DFT results

orthorhombic GeS [Pnma] by rev-vdW-DF2 -> conduction-band effective mass 0.26 m0
half-Heusler NiScSb [F-43m] by r2SCAN -> unit cell dimension a 6.084 Å; vs experiment: a = 6.065 Å (MgAgAs type (half-Heusler))
ordered In₀.₅Ga₀.₅N [P-4m2], V_{Ga}[0], 32-atom supercell by PBEsol -> mean outward displacement of first-shell atoms from the defect site 0.323 Å, largest atomic shift in the host crystal 0.325 Å
hcp aluminum(11-20) slab, 4.3 Å slab by PBEsol -> calculated energy band gap 0.00 eV; vs experiment: bulk Al (Fm-3m): band gap 0 eV (a metal, no gap)